According to HSE06, Fe2CoPt6Ni3 in C2/m has an electronic density of states near the Fermi level (within about 0.4 eV) of 0.275 states/eV per atom, a spin polarization P close to the Fermi level of -22.57 %, a maximum site-projected spin moment of 3.715 μB and an energy relative to the composition-weighted average of FePt₂Ni and CoPt₂Ni in their P4/mmm forms of -20.89 meV atom⁻¹.
At the AM05 level, Ge₅C in #4 (uniaxially strained by +1.5% along [010]) shows an electronic density of states near the Fermi level (within about 0.4 eV) of 0.259 states/eV per atom.
According to SG4, Ba3Lu2O7 in I4/mmm (at 12 GPa) has an electronic density of states near the Fermi level (within about 0.4 eV) of 0.681 states/eV per atom.
According to PBEsol, Ta₃NbV₂N₆ in #174 has an electronic density of states near the Fermi level (within about 0.4 eV) of 0.249 states/eV per atom, a VRH shear modulus G of 178.7 GPa, a polycrystalline Young's modulus (Hill) of 448.1 GPa, a single-crystal elastic constant C11 of 525.4 GPa, a single-crystal elastic constant C12 of 226.4 GPa and a single-crystal elastic constant C13 of 139.2 GPa.
At the vdW-DF-cx level, Pt₂CuAl in #123 shows an electronic density of states near the Fermi level (within about 0.4 eV) of 0.213 states/eV per atom.
At the r2SCAN level, Zr₃ScAg₄Ga₄ in #12 shows an electronic density of states near the Fermi level (within about 0.4 eV) of 0.631 states/eV per atom, a highest phonon frequency at q = 0 for the cell used in the calculation of 235.4 cm^-1 and an energy relative to the composition-weighted average of ScAgGa and ZrAgGa in their P63/mmc forms of -1.684 meV atom⁻¹.
At the LDA level, Mo₄Ag in #2 shows an electronic density of states near the Fermi level (within about 0.4 eV) of 0.913 states/eV per atom.
According to LDA, VNi₂ in #63 (same cell size and shape as NbNi₂) has an electronic density of states near the Fermi level (within about 0.4 eV) of 0.982 states/eV per atom.
According to LAK, ZrGe in #11 has an electronic density of states near the Fermi level (within about 0.4 eV) of 0.352 states/eV per atom.
At the PBEsol level, Ta₂WN₃ in #190 (same cell size and shape as Ta₂NbN₃) shows an electronic density of states near the Fermi level (within about 0.4 eV) of 0.388 states/eV per atom.
According to vdW-DF3-opt1, Ti₂PSe₂ in #12 has an electronic density of states near the Fermi level (within about 0.4 eV) of 0.392 states/eV per atom.
According to r2SCAN+SOC, Ti₄WV₃C₄ in #160 has an electronic density of states near the Fermi level (within about 0.4 eV) of 0.767 states/eV per atom.
According to PBEsol, MgCuO2 in Cmme has an electronic density of states near the Fermi level (within about 0.4 eV) of 0.276 states/eV per atom.
At the AM05 level, BiSe₂ in #72 shows an electronic density of states near the Fermi level (within about 0.4 eV) of 0.278 states/eV per atom.
According to LDA, Sr₂CuO₂Se in #123 has an electronic density of states near the Fermi level (within about 0.4 eV) of 0.358 states/eV per atom.
According to HSE06, RuRh3Sn8 in P422 has an electronic density of states near the Fermi level (within about 0.4 eV) of 0.295 states/eV per atom and a highest phonon frequency at q = 0 for the cell used in the calculation of 250.6 cm^-1.
According to HSE12s, In₂B₅N₆P in #160 has an electronic density of states near the Fermi level (within about 0.4 eV) of 0.087 states/eV per atom.
According to TM, GeSi5C5Sn in P3m1 (+0.8% biaxial strain in the (0001) plane) has an electronic density of states near the Fermi level (within about 0.4 eV) of 0.121 states/eV per atom, a strain-induced change in total energy of 1.852 meV atom⁻¹ and an average of the two in-plane principal stresses (tension taken as positive) of 2.896 GPa.
According to LDA, TaNb₅N₆ in #187 has an electronic density of states near the Fermi level (within about 0.4 eV) of 0.223 states/eV per atom.
At the r2SCAN+SOC level, PtAu in #123 ((1,1) superlattice) shows an electronic density of states near the Fermi level (within about 0.4 eV) of 0.810 states/eV per atom, a ħω_p (directional average) of 6.387 eV, an in-plane Drude plasma frequency of 6.672 eV, an intraband plasma frequency ω_p (E ∥ c) of 5.774 eV, an orientationally averaged ρλ figure of merit of 8.208 10⁻¹⁶ Ω m² and a ρ_0λ within the basal plane of 7.386 10⁻¹⁶ Ω m².
According to PBEsol, Y₆Co₄NiPd in #139 (uniaxially strained by -2.4% along [100]) has an electronic density of states near the Fermi level (within about 0.4 eV) of 0.626 states/eV per atom, a spin polarization P close to the Fermi level of -4.60 %, a maximum site-projected spin moment of 0.588 μB, a strain-induced change in total energy of 3.319 meV atom⁻¹ and an axial stress under uniaxial loading (tensile positive) of -2.067 GPa.
At the r2SCAN-L level, TlBi in #123 shows an electronic density of states near the Fermi level (within about 0.4 eV) of 0.524 states/eV per atom.
At the vdW-DF-cx level, Co₂RhNi₃Mg₆ in #71 ((001) in-plane biaxial strain of +2%) shows an electronic density of states near the Fermi level (within about 0.4 eV) of 0.943 states/eV per atom, a strain-induced change in total energy of 6.707 meV atom⁻¹ and an average of the two in-plane principal stresses (tension taken as positive) of 3.885 GPa.
According to HSEsol, HfTiN in #65 has an electronic density of states near the Fermi level (within about 0.4 eV) of 0.334 states/eV per atom and a highest phonon frequency at q = 0 for the cell used in the calculation of 629.3 cm^-1.